First-principles data

compound, space group, method, remark, heat of formation [eV atom⁻¹]
CdSn3Se4, "P4/mmm, tetragonal", r²SCAN+SOC, doubtful: it includes the strain energy of another functional's geometry, -0.45